Simulation summary

| Compound | Space group | System | experiment | Method | Remark | Result |
|---|---|---|---|---|---|---|
| K2BrCl | P-6m2 | - | - | r2SCAN | - | total (electronic + ionic) dielectric constant 3.9 |
| CaAgInSe$_{3}$ | Cm | - | - | HSE06 | - | V/N 30.7 Å^3/atom |
| Heusler Co$_{2}$FeSi | - | - | saturation moment per atom = 1.5 μB (L2_1 Heusler) | LDA | - | magnetic moment 1.17 μB per atom |
| C49 TiSi2 | Cmcm | - | - | PBEsol+DMFT | - | largest persistent d-electron local moment in the paramagnet 0.039 μB; maximum instantaneous local moment of a d shell 1.633 μB; quasiparticle mass renormalization 1.102 |
| Mg$_{6}$SSe$_{2}$Te$_{3}$ | Pm | - | - | BEEF-vdW | doubtful: it includes the strain energy of another functional's geometry | formation energy from the elements -1.10 eV per atom |
| cotunnite-type BaF$_{2}$ | - | - | BaF2 (fluorite, Fm-3m): smallest direct gap = 11.0 eV (single crystal, Γ15-Γ1 interband transition, above exciton peak, reflection spectra) | r2SCANh | - | calculated minimum direct band gap 8.769 eV |
| TaVN2 | Pmma | - | - | r2SCAN | - | electrical resistivity at 300 K 30.4 micro-ohm cm |
| HgBe$_{5}$S$_{3}$Se$_{3}$ | P3m1 | - | - | PBEsol | - | elastic-constant Debye temperature T$_{D}$ 399.5 K |
| CuAu-type NbIr | - | -0.5% strain applied along the [100] axis | - | LDA | without LO-TO splitting | highest Γ-point phonon frequency 212 cm^-1 |
| SrCaPBr | R3m | - | - | r2SCAN | - | V/N 29.6 Å^3/atom |
| Li$_{6}$YLuAs$_{4}$ | C2/m | biaxially strained by +3% in the (100) plane, cell otherwise fixed | - | PBEsol | without LO-TO splitting | highest Γ-point phonon frequency 431 cm^-1 |
| TiCr$_{2}$CN$_{2}$ | P3m1 | - | - | HSE06 | - | magnetic moment 0.33 μB per atom |